First-principles data

LDA gives Li3Ag2Cu in Amm2 (remark: doubtful: it includes the strain energy of another functional's geometry) an enthalpy of mixing ΔH$_{mix}$ from the Amm2 end members Ag$_5$Cu and Li$_5$Cu of -155.6 meV/atom.